Within MACE-MPA-0 (machine-learned potential), Cu1 Gd1 O2 [R-3m] is found to have a volume of 16.4 Å³/atom.